## Co4NiAl3 (space group Cmmm)
r2SCAN results
remark: doubtful: it includes the strain energy of another functional's geometry
energy of mixing from Co5Al3 and Ni5Al3 in the Cmmm structure: 64.00 meV/atom